Q: What does optB88-vdW//r2SCAN+rVV10 give for the reaction Ta(NMe2)5 → Ta(NMe2)4* + NMe2* (Ta(NMe2)5 = pentakis(dimethylamido)tantalum) at a full inhibitor layer of aniline (bound by aniline → C6H6N* + ½ H2; 2.7 per nm²) on clean tungsten (110) surface (1.48 nm² cell) (remark: not checked against measurements; a product has no bond to the surface, and might desorb)?
A: The ΔEr for forming the adsorbed products from the non-interacting reactants is 0.22 eV.

Q: What does optB88-vdW//r2SCAN+rVV10 give for the reaction HfCl4 → HfCl3* + Cl* at a full inhibitor layer of imidazole (bound by imidazole → C3H3N2* + ½ H2; 4.4 per nm²) on bare Ru(0001) (1.57 nm² cell) (remark: not checked against measurements; the inhibitors move aside, over an unknown barrier)?
A: The ΔEr for forming the adsorbed products from the non-interacting reactants is -1.46 eV.

Task: estimate the r2SCAN+rVV10 result for the reaction RuCpEt(CO)2 → Ru(C5H5)(CO)2* + Et* (RuCpEt(CO)2 = dicarbonyl(cyclopentadienyl)(ethyl)ruthenium) on native cobalt oxide, modelled as wurtzite CoO(0001) with 5.7 bridging OH/nm² (1.40 nm² cell) (remark: not checked against measurements).
Answer: ΔEr for forming the adsorbed products from the non-interacting reactants 0.36 eV

Q: What does optB88-vdW//r2SCAN+rVV10 give for the reaction O-H* + Hf(NMe2)4 → O-Hf(NMe2)3* + HNMe2 (Hf(NMe2)4 = tetrakis(dimethylamido)hafnium) at a full inhibitor layer of (dimethylamino)trimethylsilane (bound by SiMe3(NMe2) + H* → SiC3H9* + C2H7N; 3.4 per nm²), less one molecule per cell, on 2×1 reconstruction of Si(100) with one OH and one H coadsorbed on each dimer and OH at the same end of every dimer in a row (1.18 nm² cell) (remark: not checked against measurements)?
A: The ΔEr for forming the adsorbed products from the non-interacting reactants is -1.65 eV and the ΔE, separated reactants → separated products is -1.65 eV.

Q: What does r2SCAN+rVV10 give for the reaction O-H* + MoO2Cl2 → O-MoO2Cl* + HCl at a full inhibitor layer of phenylphosphonic acid (bound by PhPO3H2 + OH* → PC6H6O3* + H2O; 3.4 per nm²) on amorphous SiO₂ with 4.1 OH/nm² (1.45 nm² cell) (remark: not checked against measurements; a surface atom is drawn up, over an unknown barrier; one patch of a glass that a learned potential made; the slab has a lower form)?
A: The ΔEr for forming the adsorbed products from the non-interacting reactants is 0.57 eV and the ΔE, separated reactants → separated products is 0.58 eV.

Task: estimate the rev-vdW-DF2//r2SCAN+rVV10 result for the reaction O-H* + Hf(OiPr)4 → O-Hf(OiPr)3* + iPrOH (Hf(OiPr)4 = tetraisopropoxohafnium) on O-covered TiN(111) (1 ML O in the sites the next N layer would occupy), 1/3 of the O carrying H (1.62 nm² cell) (remark: not checked against measurements).
Answer: ΔEr for forming the adsorbed products from the non-interacting reactants -2.41 eV, ΔE, separated reactants → separated products -1.26 eV and ΔE_des (gaseous product) 1.15 eV

Task: estimate the ωB97M-V//r2SCAN+rVV10 result for the reaction Ge-H* + SiCl4 → Ge-Cl* + SiHCl3 on Si₀.₅Ge₀.₅(100)-2×1 surface with one hydrogen atom bonded to each end of every dimer (1.22 nm² cell) (remark: not checked against measurements; one random arrangement of the alloy).
Answer: ΔEr for forming the adsorbed products from the non-interacting reactants -0.29 eV, ΔE, separated reactants → separated products 0.10 eV and ΔE_des (gaseous product) 0.39 eV

Task: estimate the optB88-vdW//r2SCAN+rVV10 result for the reaction C5H9O2* + H2O → tBuCOOH + OH* at a full inhibitor layer of pivalic acid (bound by tBuCOOH + OH* → C5H9O2* + H2O; 3.3 per nm²) on amorphous HfO2 with 6.7 OH per nm² (1.19 nm² cell) (remark: r2SCAN+rVV10 missed its lab check on layers' densities and losses; one patch of a glass that a learned potential made).
Answer: ΔEr for forming the adsorbed products from the non-interacting reactants -0.15 eV, ΔE, separated reactants → separated products 0.95 eV and ΔE_des (gaseous product) 1.10 eV

Q: What does rev-vdW-DF2//r2SCAN+rVV10 give for the reaction MoO2Cl2 → MoO2Cl* + Cl* at a full inhibitor layer of acetic acid (bound by AcOH → C2H3O2* + ½ H2; 5.2 per nm²) on pristine cubic TaN(100), distorted (1.54 nm² cell) (remark: not checked against measurements; the ideal slab's distortion is peculiar to this cell)?
A: The ΔEr for forming the adsorbed products from the non-interacting reactants is 1.34 eV.

Task: estimate the rev-vdW-DF2//r2SCAN+rVV10 result for the reaction Hf(MeCp)2Me(OMe) → Hf(MeCp)2Me* + OMe* (Hf(MeCp)2Me(OMe) = methoxo(methyl)bis(methylcyclopentadienyl)hafnium) on bare C54 TiSi₂(001) surface (1.57 nm² cell) (remark: not checked against measurements; other bonds change too; the slab has a lower form).
Answer: adsorbed-product state energy with respect to the isolated reactants (with annealing of the surface) -1.94 eV

Task: estimate the optB88-vdW//r2SCAN+rVV10 result for the reaction C5H14NSi* → CH2* + C4H12NSi* at a full inhibitor layer of (dimethylamino)trimethylsilane (bound by SiMe3(NMe2) → SiC5H14N* + ½ H2; 1.8 per nm²) on bare Pt(111) (1.67 nm² cell) (remark: r2SCAN+rVV10 missed its lab check on layers' densities and losses; the products may lie far above their lowest places).
Answer: heat of reaction at the DFT energy level (ΔE), to adsorbed products 0.11 eV

Q: What does optB88-vdW//r2SCAN+rVV10 give for the reaction MoF6 → MoF4* + F* + F* at a full inhibitor layer of butanal (bound by butanal → C4H7O* + ½ H2; 5.9 per nm²), less one molecule per cell, on clean molybdenum (110) surface (1.54 nm² cell) (remark: not checked against measurements; the inhibitors move aside, over an unknown barrier)?
A: The ΔEr for forming the adsorbed products from the non-interacting reactants is -2.73 eV.

Q: What does RPBE//r2SCAN+rVV10 give for the reaction Ru(acac)2(CO)2 → C12H13O6Ru* + H* (by C-H scission; Ru(acac)2(CO)2 = bis(acetylacetonato)dicarbonylruthenium) on clean cobalt (0001) surface (1.47 nm² cell) (remark: not checked against measurements)?
A: The adsorbed-product state energy with respect to the isolated reactants (with annealing of the surface) is 1.33 eV.

Task: estimate the HSE06-D3(BJ)//r2SCAN+rVV10 result for the reaction MoCl5 → MoCl4* + Cl* at a full inhibitor layer of trimethoxy(propyl)silane (bound by Si(nPr)(OMe)3 + H* → SiC5H13O2* + CH4O; 2.0 per nm²), less one molecule per cell, on amorphous WO₃ slab with a surface OH density of 4.1 per nm², modeling the native oxide on tungsten (1.46 nm² cell) (remark: not checked against measurements; in the adsorbed product the ligand only bridges to the surface; one patch of a glass that a learned potential made).
Answer: ΔEr for forming the adsorbed products from the non-interacting reactants -0.87 eV

Task: estimate the rev-vdW-DF2//r2SCAN+rVV10 result for the reaction Hf(MeCp)2Me2 → C14H19Hf* + H* (by C-H scission; Hf(MeCp)2Me2 = dimethylbis(methylcyclopentadienyl)hafnium) at a full inhibitor layer of butanethiol (bound by BuSH → C4H9S* + ½ H2; 6.1 per nm²), less one molecule per cell, on bare Cu(111) (1.48 nm² cell) (remark: not checked against measurements; a product has no bond to the surface, and might desorb).
Answer: ΔEr for forming the adsorbed products from the non-interacting reactants 1.15 eV

Q: What does rev-vdW-DF2//r2SCAN+rVV10 give for the reaction Hf(NEtMe)4 → C12H31HfN4* + H* (by C-H scission; Hf(NEtMe)4 = tetrakis(ethylmethylamido)hafnium) on adsorbate-free (010) face of NiSi (Miller indices referred to the Pnma cell with b shortest) (2.26 nm² cell) (remark: not checked against measurements; the slab has a lower form)?
A: The ΔEr for forming the adsorbed products from the non-interacting reactants is -1.88 eV.

Task: estimate the optB88-vdW//r2SCAN+rVV10 result for the reaction Ru(PhEt)(Et-chd·H)* + H2 → RuH(PhEt)* + Et-chd·H2 on β-Si3N4(0001) with 6.0 OH and 6.0 NH per nm², carrying the product of O-H* + Ru(PhEt)(Et-chd) → O-Ru(PhEt)(Et-chd·H)* (1.50 nm² cell) (remark: not checked against measurements; the slab has a lower form).
Answer: ΔEr for forming the adsorbed products from the non-interacting reactants 0.64 eV, ΔE, separated reactants → separated products 0.78 eV and ΔE_des (gaseous product) 0.14 eV

Task: estimate the RPBE//r2SCAN+rVV10 result for the reaction HfCp(NMe2)3 → C11H22HfN3* + H* (by C-H scission; HfCp(NMe2)3 = (cyclopentadienyl)tris(dimethylamido)hafnium) on clean iridium (111) surface (1.02 nm² cell) (remark: not checked against measurements).
Answer: ΔEr for forming the adsorbed products from the non-interacting reactants 0.44 eV

Q: What does HSE06-D3(BJ)//r2SCAN+rVV10 give for the reaction MoH2(C5H5)* + H2 → MoH3* + CpH on AlN(0001), with NH2 on three in four of the top Al atoms and NH3 on the rest, carrying the product of N-H* + MoCp2H2 → N-MoH2(C5H5)* + CpH (1.00 nm² cell) (remark: not checked against measurements; the polar slab has an unscreened field; the precursor's own reaction is doubtful)?
A: The ΔEr for forming the adsorbed products from the non-interacting reactants is -0.12 eV, the ΔE, separated reactants → separated products is 1.94 eV and the ΔE_des (gaseous product) is 2.07 eV.

Task: estimate the HSE06-D3(BJ)//r2SCAN+rVV10 result for the reaction O-H* + Hf(MeCp)2Me(OMe) → O-Hf(MeCp)2Me* + MeOH (Hf(MeCp)2Me(OMe) = methoxo(methyl)bis(methylcyclopentadienyl)hafnium) on amorphous Si₂N₂O surface model with NH₂, OH and NH groups at respective areal densities of 1.7, 3.4 and 3.4 nm⁻² (1.18 nm² cell) (remark: not checked against measurements; its edge-sharing tetrahedra may be unusually reactive; one patch of a glass that a learned potential made; the slab has a lower form).
Answer: ΔEr for forming the adsorbed products from the non-interacting reactants -0.83 eV, ΔE, separated reactants → separated products -0.83 eV and ΔE_des (gaseous product) 0.00 eV

Task: estimate the r2SCAN+rVV10 result for the reaction MoCl5 → MoCl4* + Cl* at a full inhibitor layer of bis(dimethylamino)dimethylsilane (bound by SiMe2(NMe2)2 + H* → SiC4H12N* + C2H7N; 2.0 per nm²), less one molecule per cell, on a-MoO₃ surface (4.1 OH nm⁻²) representing the native oxide of molybdenum (1.46 nm² cell) (remark: not checked against measurements; a surface atom is drawn up, over an unknown barrier; one patch of a glass that a learned potential made; the reference layer relaxed to a lower form).
Answer: ΔEr for forming the adsorbed products from the non-interacting reactants -1.19 eV

Task: estimate the rev-vdW-DF2//r2SCAN+rVV10 result for the reaction Ru(dmbd)(CO)2* + H2 → RuH(CO)2(dmbd·H)* on hydroxylated monoclinic ZrO2(-111), with 4.5 bridging OH per nm², carrying the product of Ru(dmbd)(CO)3 → Ru(dmbd)(CO)2* + CO (1.33 nm² cell) (remark: not checked against measurements).
Answer: ΔEr for forming the adsorbed products from the non-interacting reactants 0.48 eV

Q: What does r2SCAN+rVV10 give for the reaction O-H* + Ru(acac)3 → O-Ru(acac)2* + Hacac (Ru(acac)3 = tris(acetylacetonato)ruthenium) on disordered RuO2 layer on Ru(0001), with 3.8 OH per nm² (a model of ruthenium's native oxide) (1.57 nm² cell) (remark: not checked against measurements; one patch of a glass that a learned potential made)?
A: The ΔEr for forming the adsorbed products from the non-interacting reactants is -1.52 eV, the ΔE, separated reactants → separated products is -0.02 eV, the ΔE_rxn (separated reactants → separated products, surface annealed) is -1.13 eV and the ΔE_des (gaseous product) is 1.50 eV.

Q: What does rev-vdW-DF2//r2SCAN+rVV10 give for the reaction Mo(NMe2)3* + H2 → MoH(NMe2)2* + HNMe2 on Cu2O(100) with 5.6 bridging OH per nm² (a model of copper's native oxide), carrying the product of O-H* + Mo(NMe2)4 → O-Mo(NMe2)3* + HNMe2 (1.43 nm² cell) (remark: not checked against measurements; a structure isn't fully relaxed)?
A: The ΔE, separated reactants → separated products is 0.89 eV and the ΔE_des (gaseous product) is 0.82 eV.

Task: estimate the RPBE//r2SCAN+rVV10 result for the reaction Ru(tmm)(CO)3 → Ru(tmm)(CO)2* + CO* (Ru(tmm)(CO)3 = tricarbonyl(trimethylenemethane)ruthenium) on bare W₂N(001) with the tetragonal β-Mo₂N structure (1.46 nm² cell) (remark: not checked against measurements; its electronic state is in doubt; the slab has a lower form).
Answer: ΔEr for forming the adsorbed products from the non-interacting reactants -2.02 eV

Task: estimate the HSE06-D3(BJ)//r2SCAN+rVV10 result for the reaction O-H* + Hf(NEtMe)4 → O-Hf(NEtMe)3* + HNEtMe (Hf(NEtMe)4 = tetrakis(ethylmethylamido)hafnium) on amorphous InGaZnO₄ with 6.9 OH/nm² (2.33 nm² cell) (remark: not checked against measurements; one patch of a glass that a learned potential made; other bonds change too; the slab has a lower form).
Answer: ΔEr for forming the adsorbed products from the non-interacting reactants -3.21 eV, ΔE, separated reactants → separated products -2.22 eV and ΔE_des (gaseous product) 0.99 eV